{"compound": "Li2NaInCl6", "space_group": "R3", "system": "-0.8% biaxial strain in the (10-10) plane", "method": "HSE06", "calculated lowest direct band-gap energy E_dir [eV]": 5.176, "energy relative to the unstrained structure [meV per atom]": 0.402, "average in-plane stress (tensile positive) [GPa]": -0.366}